{"formula": "the reaction 2 Zn(C2H5)2(g) + WO2Cl2(g) → W(s) + 2 Zn(C2H5)Cl(g) + C2H4(g) + 2 CO(g) + 3 H2(g)", "xc": "CCSD(T) with measured sublimation enthalpies", "ΔH_rxn(298 K) [eV]": 2.12}